Crystal & Space group & Case & Theory & Remark & Result \\
\hline
monoclinic ZrO2 & P21/c & Mn on Zr's site, charge -2, spin 5/2, about C1 symmetry, nucleus: O with 3 Zr at 2.10 to 2.19 Å and 1 Mn at 2.45 Å, 2.45 Å from the atom with the most spin & DD-PBE0 on HSE06 geometries & - & ¹⁷O A_iso -4.81 MHz; anisotropic part b of the ¹⁷O hyperfine interaction (A∥ = a_iso + 2b) -1.06 MHz; electric quadrupole interaction constant eQV_zz/h of O-17 1.40 MHz; local spin population from Voronoi analysis 0.030 electrons \\
zinc-blende GaP & F-43m & interstitial H, net spin 0 μB at charge +1 and 1 μB at charge 0, in a metastable form at charge 0 & DFT-HSE06 & one charge is never the lowest (negative U); such barriers missed their lab check, and real ones can be far lower & classical hole-capture energy barrier from the crossing of the configuration-coordinate curves, initial charge 0 1.45 eV \\